DFT results

rev-vdW-DF2//r2SCAN+rVV10 predicts that the reaction N2H4 → NHNH2* + H* (dissociative adsorption) on InP(110) surface without adsorbates (1.47 nm² cell) (remark: r2SCAN+rVV10 missed its lab check on barriers) has an activation energy from the adsorbed state of 1.48 eV, a ΔETS with reactants at infinite separation as reference of 0.28 eV and a reverse barrier of 0.82 eV.

ωB97M-V//r2SCAN+rVV10 predicts that the etch step (*N)SiF3 + HF(g) + HF(g) → *NH + HF(g) + SiF4(g) (HF breaking the last Si-N back bond, with a second HF as the proton's relay; once the site has reacted with 2 HF) on amorphous Si3N4 with 4.3 NH2 and 4.3 NH per nm² (at a site where one Si atom starts bonded to F at 1.58, F at 1.58, F at 1.58, N at 1.67 Å, 1.16 nm² cell) (remark: r2SCAN+rVV10 missed its lab check on barriers; a higher saddle may lie on the way; its edge-sharing tetrahedra may be unusually reactive; one patch of a glass that a learned potential made; one site of one small amorphous model; the surface is metastable, as it has a lower form) has an activation energy from the adsorbed state of 1.39 eV, a saddle-point energy relative to the separated reactants of -0.16 eV, an energy barrier of the back reaction from the adsorbed products of 0.92 eV and an overall activation barrier including product desorption (maximum energy increase from any state to a subsequent one) of 1.45 eV.

RPBE//r2SCAN+rVV10 predicts that the reaction O-ZnMe* + H → O-Zn(CH2)* + H2 (hydrogen abstraction by a radical; following O-H* + ZnMe2 → O-ZnMe* + CH4; the grafted Zn is bonded to one O of the surface) on alpha-cristobalite SiO2 (101) surface, single silanol coverage 4.9 /nm² (1.63 nm² cell) (remark: not checked against measurements) has an activation energy from the adsorbed state of 0.22 eV, a ΔETS with reactants at infinite separation as reference of 0.31 eV, a reverse barrier height with respect to the products in their adsorbed state of 0.38 eV and an effective energy barrier including the desorption step (largest climb from any state to any later state) of 0.31 eV.

rev-vdW-DF2//r2SCAN+rVV10 gives the reaction PH2C(CH3)3(g) → PHC(CH3)3* + H* (dissociative adsorption; PHC(CH3)3 goes to the Si rest atom and H to the Si adatom) at an adatom and the nearest rest atom (bare Si and bare Si) on clean Si(111)-2×2 adatom surface (1.54 nm² cell) (remark: r2SCAN+rVV10 missed its lab check on barriers; the path was followed in a higher electronic state; the surface has already gained unpaired spins) an activation energy from the adsorbed state of 0.17 eV.